The reaction Ge2H6(g) → GeH3* + GeH3* (dissociative adsorption; GeH3 goes to the Si atom and GeH3 to the Ge atom) at the two atoms of one dimer (bare Si and bare Ge) on otherwise H-covered Si0.5Ge0.5(001)-2×1, strained to the lattice of Si (−2.0%) (2.36 nm² cell) was studied in HSE06-D3(BJ)//r2SCAN+rVV10 (remark: r2SCAN+rVV10 missed its lab check on barriers; a lower path may exist; one random arrangement of the alloy; other bonds change too; the product isn't quite the equation's), where its activation energy of the reverse reaction equals 1.24 eV.
a 2-atom Rh cluster on Si(111), with one CH3 on each top Si atom (lowest flat-lying form) was studied in r2SCAN+rVV10 (remark: a lower flat form between the capping groups may have been missed), where its r_min(Rh-Rh) within the cluster equals 2.28 Å, its minimum distance to surface H atoms equals 2.01 Å, its net atomic charge summed over the cluster, Bader method equals 0.01 e, its cluster net spin magnetic moment from Hirshfeld analysis equals 3.8 Bohr magnetons and its cluster adhesion energy referenced to the unrelaxed gas-phase cluster in its supported shape (positive means bound) equals 0.63 eV.